Calculated properties

With r²SCAN, we obtain for the (102) surface of juangodoyite Na2Cu(CO3)2 in P21/c (ending in NaO over O, from the bulk band edges) an ionization energy of 6.0 eV.